First-principles data

formula; space group; method; result; expt.
barium manganese selenide (BaMnSe3); P2_1/m, No. 11; r2SCAN+rVV10; "magnetisation 0.27 T; spin polarisation at Fermi level 99 %"; -
RbPuMo2O8; P-3m1; r²SCAN; magnetisation 0.24 T; -
V2MoSn; P4/mmm; r²SCAN; "magnetisation 0.12 T; spin polarisation at Fermi level 1 %"; -
intermetallic TiCuAl; Imma, No. 74; r²SCAN; "magnetisation 0.35 T; spin polarisation at Fermi level 15 %"; -
silver copper plutonium chloride (AgCu2PuCl8); P-1, No. 2; r2SCAN+U+rVV10; magnetisation 0.040 T; -
intermetallic YV2Co10; Immm, No. 71; r²SCAN; "magnetisation 1.08 T; spin polarisation at Fermi level -48 %"; YV2Co10 (ThMn12 type, I4/mmm): saturation moment per atom = 0.54 μB (average per 3d transition metal atom)
NaNi(NO3)2; R-3, No. 148; r2SCAN+U; "magnetisation 0.11 T; spin polarisation at Fermi level -100 %"; -
Pb2NpCl8; C2/m; r2SCAN+rVV10; magnetisation 0.11 T; -
intermetallic Ta5WRu4; P4/mmm, No. 123; r²SCAN; "magnetisation 0.10 T; spin polarisation at Fermi level 48 %"; -
La3Fe2Si2N3; I4/mmm, No. 139; r²SCAN; "magnetisation 0.28 T; spin polarisation at Fermi level 65 %"; -
gallium aluminum chromium oxide (GaAlCr2O6); R3, No. 146; r2SCAN+U; magnetisation 0.74 T; -
iron nickel palladium nitride (Fe2NiPdN); P4/mmm, No. 123; r²SCAN; "magnetisation 1.37 T; spin polarisation at Fermi level -73 %"; -
vanadium gallium germanide (V12Ga3Ge); Pmmm, No. 47; r²SCAN; "magnetisation 0.30 T; spin polarisation at Fermi level -30 %"; -
intermetallic Ni24Pt5; I-43m, No. 217; r²SCAN; "magnetisation 0.68 T; spin polarisation at Fermi level -75 %"; -
strontium plutonium chloride (SrPuCl4); C2/c, No. 15; r2SCAN+rVV10; magnetisation 0.44 T; -
TiMnPt2Ga2; P-3m1; r²SCAN; "magnetisation 0.35 T; spin polarisation at Fermi level -16 %"; -
sodium titanium vanadium selenide (Na3Ti2VSe6); C2/m, No. 12; r²SCAN; magnetisation 0.18 T; -
intermetallic CaLa3Ga2; Pmc2_1, No. 26; r²SCAN; "magnetisation 0.047 T; spin polarisation at Fermi level 33 %"; -
Na2CeBiSe4; P2/m; r2SCAN+rVV10; magnetisation 0.054 T; -
LuCrOS2; C2/m, No. 12; r²SCAN; magnetisation 0.46 T; -
Mg14ZnCrO16; Pmmm; r2SCAN+U; magnetisation 0.15 T; -
cesium tantalum phosphide (Cs6TaP4); P6_3mc, No. 186; r2SCAN+rVV10; "magnetisation 0.024 T; spin polarisation at Fermi level -78 %"; -
intermetallic Y8NiAg2; Cm, No. 8; r²SCAN; "magnetisation 0.046 T; spin polarisation at Fermi level -2 %"; -
strontium titanium tantalum oxide (Sr4Ti3TaO12); Im-3m, No. 229; r2SCAN+U; "magnetisation 0.045 T; spin polarisation at Fermi level 60 %"; -